Calculated properties

r2SCAN gives an In atom (bonded to 4 O; 3.72 Å from the defect) at an O vacancy holding one H (charge +1; as H on metal; the missing O was bonded to 2 In, 1 Ga and 1 Zn; nearest metals Ga at 1.8 Å, Zn at 2.0 Å, In at 2.5 Å, In at 3.1 Å and In at 3.7 Å) in a-InGaZnO4 at a low density of 5.24 g/cm³ (remark: not checked against measurements; a learned potential made the glass; without the cell's charged background, about 0.2 eV higher per unit of positive charge; with the core hole its sign may differ) an initial-state indium 1s core-electron binding energy minus its mean value in the film without defects of -0.14 eV and an initial-state ΔBE(In 1s) vs. the same atom without the defect of -0.16 eV.